RPBE//r2SCAN+rVV10 gives the reaction Al* + 3 F* + 3 HCOOH(g) → Al vacancy + Al(HCOO)3(g) + 3 HF(g) at a top Al atom (originally bonded to 3 F and 3 O) on fluorinated α-Al2O3(0001) with 10.2 F/nm² (for a reconstructed variant of the surface, lateral cell area 1.37 nm²) (remark: r2SCAN+rVV10 missed its lab check on which materials etch; the starting site has a lower form; the surface has many rebuilt forms, and lower ones may exist) an energy of the overall reaction per atom removed of 3.22 eV.